Q: What does RPBE on rescaled r2SCAN geometries give for the Cl-N pair (Cl off-centre on a vacant Ru site and interstitial N) in Ru (P6_3/mmc, hexagonal) (separated by 4.41 Å, 1 host atom adjacent to both, 4 Ru around Cl, 5 Ru around N, 96-site supercell) (remark: not checked against measurements; may include binding to the vacancy beside Cl; the interaction reaches far, so further shells and periodic images may matter; may not be converged with the k-mesh)?
A: The binding energy E_b (positive values indicate an attractive interaction) is 0.050 eV.